Computed values

amorphous Al<sub>2</sub>O<sub>3</sub> with a surface fluorine density of 7.2 nm⁻², surface Al atom (bonded to F and 3 O; 1.6 Å below the adsorbate-free surface's top heavy atom) beside intact adsorbed AlEt3, adsorbed at a surface density of 0.90 × 10¹⁴ per cm² by HSE06 ΔSCF on r2SCAN+rVV10 geometries (remark: its lab check passed, but had no case like this; one small patch, and a learned potential made the glass; the surface is metastable, as it has a lower form; partly dissociated, with a bond stretched by over 18%; its calibration, in a metal, may not carry over; a bond of the surface opens) → Al 2p3/2 core ionization energy (relative to the vacuum level of the surface with no adsorbate, calibrated using one experimental peak) 81.14 eV